Crystal & Space group & Case & Functional & Adhesion work with the copper (001) surface predicted by a machine-learned interatomic potential on its own optimized geometry, without DFT optimization [J m⁻²] \\
\hline
Al$_9$Co$_4$Er$_{11}$ & Cmmm & partner: Cu(001), face: (0 0 1) & a learned potential, on a structure that it relaxed and DFT didn't & 2.91 \\